triclinic C₁₄H₉ClF₂O₂S in P1̄, #2
functional: r2SCAN+rVV10
C 2p PDOS per atom integrated over occupied states: 2.8
DOS-weighted average of E − E_VBM over occupied C 2p states: -4.65 eV
H 1s PDOS per atom integrated over occupied states: 0.7
DOS-weighted average of E − E_VBM over occupied H 1s states: -5.76 eV
O 2p PDOS per atom integrated over occupied states: 4.8
DOS-weighted average of E − E_VBM over occupied O 2p states: -3.25 eV